{"compound": "electron-impact cracking of GaOF gas to GaF⁺ + O + 2e⁻", "method": "r2SCAN-D4//ωB97X-D3(BJ)", "remark": "not checked against measurements", "thermodynamic threshold (T = 0 K) [eV]": 13.48}
{"compound": "the gas-phase ion-pair formation e⁻ + Si(OMe)3(O2CH) → Si(OMe)2(O2CH)⁺ + OCH3⁻ + e⁻", "method": "r2SCAN-D4//ωB97X-D3(BJ)", "remark": "not checked against measurements", "thermodynamic threshold (T = 0 K) [eV]": 9.41}
{"compound": "OH⁻ + NbO(OH) fragmentation channel in DEA to gaseous NbO(OH)2", "method": "ωB97M-V//ωB97X-D3(BJ)", "remark": "not checked against measurements", "thermodynamic threshold (T = 0 K) [eV]": 3.63}
{"compound": "gas-phase dissociative ionization e⁻ + BMeBr → BBr⁺ + CH3 + 2 e⁻", "method": "PBE0-D3(BJ)//ωB97X-D3(BJ)", "remark": "not checked against measurements", "thermodynamic threshold (T = 0 K) [eV]": 12.57}
{"compound": "gas-phase dissociative electron attachment e⁻ + MoCl5(NHMe2) → MoCl5⁻ + HNMe2", "method": "r2SCAN-D4//ωB97X-D3(BJ)", "remark": "not checked against measurements", "thermodynamic threshold (T = 0 K) [eV]": -2.76}
{"compound": "dissociative attachment process e + HfOF → F⁻ + HfO in the gas phase", "method": "B2GP-PLYP-D3(BJ)//ωB97X-D3(BJ)", "remark": "not checked against measurements", "thermodynamic threshold (T = 0 K) [eV]": 2.43}
{"compound": "gas-phase dissociative ionization e⁻ + Hf(EtCp)(NMe2)2 → Hf(NMe2)2 + EtCp⁺ + 2 e⁻", "method": "ωB97M-V//ωB97X-D3(BJ)", "remark": "not checked against measurements; a ground state's spin is unsure", "thermodynamic threshold (T = 0 K) [eV]": 12.10}
{"compound": "the gas-phase dissociative electron attachment e⁻ + GaI2 → GaI⁻ + I", "method": "ωB97M-V//ωB97X-D3(BJ)", "remark": "not checked against measurements", "thermodynamic threshold (T = 0 K) [eV]": 0.44}
{"compound": "dissociative attachment process e + InH3(PH3) → H⁻ + InH2(PH3) in the gas phase", "method": "PBE0-D3(BJ)//ωB97X-D3(BJ)", "remark": "not checked against measurements", "thermodynamic threshold (T = 0 K) [eV]": 2.38}
{"compound": "the gas-phase dissociative electron attachment e⁻ + SrS → Sr + S⁻", "method": "r2SCAN-D4//ωB97X-D3(BJ)", "remark": "not checked against measurements", "thermodynamic threshold (T = 0 K) [eV]": 1.88}
{"compound": "SH⁺ + Sn + 2e⁻ fragmentation channel of gas-phase Sn(SH) under electron ionization", "method": "ωB97M-V//ωB97X-D3(BJ)", "remark": "not checked against measurements; an atom's spin-orbit lowering may be too small", "thermodynamic threshold (T = 0 K) [eV]": 13.36}
{"compound": "the gas-phase ion-pair formation e⁻ + CH2NH2 → NH2CH⁺ + H⁻ + e⁻", "system": "parent molecule: aminomethyl radical", "method": "ωB97M-V//ωB97X-D3(BJ)", "remark": "not checked against measurements", "thermodynamic threshold (T = 0 K) [eV]": 10.54}
{"compound": "the gas-phase dissociative electron attachment e⁻ + CH2=CMeCOOMe → CH3OCO⁻ + CH3CCH2", "system": "parent molecule: methyl methacrylate", "method": "B2GP-PLYP-D3(BJ)//ωB97X-D3(BJ)", "remark": "not checked against measurements", "thermodynamic threshold (T = 0 K) [eV]": 3.07}
{"compound": "the gas-phase dissociative ionization e⁻ + GeClI3 → GeI3⁺ + Cl + 2 e⁻", "method": "r2SCAN-D4//ωB97X-D3(BJ)", "remark": "not checked against measurements", "thermodynamic threshold (T = 0 K) [eV]": 11.05}
{"compound": "gas-phase dissociative ionization e⁻ + SnMe3(SiCl3) → SnMe3⁺ + SiCl3 + 2 e⁻", "method": "B2GP-PLYP-D3(BJ)//ωB97X-D3(BJ)", "remark": "not checked against measurements", "thermodynamic threshold (T = 0 K) [eV]": 9.37}
{"compound": "dissociative electron capture by gaseous SbFCl2 to give SbCl2⁻ and atomic fluorine", "method": "PBE0-D3(BJ)//ωB97X-D3(BJ)", "remark": "not checked against measurements; a ground state's spin is unsure", "thermodynamic threshold (T = 0 K) [eV]": 2.69}